Compound	Space group	Case	Method	Result	experiment
Hf2Ta4Rh7GeSb5Te	P1	-	r2SCAN	density 10.67 g/cm³; energy above competing phases 22 meV/atom; cohesive energy 5.76 eV/atom	-
As$_{3}$BGa$_{2}$	Cmc2$_{1}$, orthorhombic	-	r2SCAN	density 5.39 g/cm³; energy above competing phases 89 meV/atom; cohesive energy 3.67 eV/atom	-
HgO$_{32}$Ti$_{15}$	C2/m, monoclinic	spin polarization neglected	r2SCANh	density 4.70 g/cm³	-
FeB4	Pnnm	-	r2SCAN	density 4.63 g/cm³; energy above competing phases 14 meV/atom; cohesive energy 5.98 eV/atom; states at Fermi level 0.29 per eV per atom	-
ScTa3N6	P1	-	r2SCAN	density 8.51 g/cm³; energy above competing phases 87 meV/atom; cohesive energy 7.00 eV/atom	-
GeO$_{6}$Ti$_{2}$	I4$_{1}$/amd, tetragonal	-	r2SCAN	density 4.38 g/cm³; energy above competing phases 42 meV/atom; cohesive energy 6.15 eV/atom	-
F$_{7}$GaPb	P3$_{1}$21, trigonal	-	r2SCAN	density 4.90 g/cm³; energy above competing phases 47 meV/atom; cohesive energy 3.70 eV/atom	-
As$_{5}$Ga$_{2}$Ru$_{3}$	I-43m, cubic	-	r2SCAN+rVV10	density 8.40 g/cm³; energy above competing phases 128 meV/atom; cohesive energy 4.48 eV/atom	-
silver tellurite	P2$_{1}$/c, monoclinic	-	r2SCAN	density 7.09 g/cm³; energy above competing phases 32 meV/atom; cohesive energy 3.39 eV/atom	-
AgF2	R-3m	-	r2SCAN	density 6.03 g/cm³; energy above competing phases 102 meV/atom; cohesive energy 2.77 eV/atom	AgF2 (Pbca): density 5.942 g/cm³ (293 K)
Co$_{4}$Si	P-1, triclinic	-	r2SCAN	density 8.23 g/cm³; energy above competing phases 73 meV/atom; cohesive energy 4.83 eV/atom; states at Fermi level 0.73 per eV per atom	-
Al$_{2}$AsBeInSe$_{4}$	P1, triclinic	-	r2SCAN+rVV10	density 4.45 g/cm³; energy above competing phases 32 meV/atom; cohesive energy 3.92 eV/atom	-
Cs$_{4}$HfIn$_{4}$P$_{8}$Si	I222, orthorhombic	-	PBEsol	density 4.61 g/cm³; energy above competing phases 61 meV/atom	-
HfO$_{4}$Sn	Cmmm, orthorhombic	-	r2SCAN	density 8.09 g/cm³; cohesive energy 6.31 eV/atom	-
Bi$_{16}$HgO$_{56}$Zr$_{15}$	P1, triclinic	-	r2SCAN	density 7.34 g/cm³	-
B$_{2}$GeTa$_{4}$W	I4/mcm, tetragonal	-	r2SCAN	density 15.00 g/cm³; energy above competing phases -42 meV/atom; cohesive energy 7.66 eV/atom; states at Fermi level 0.22 per eV per atom	-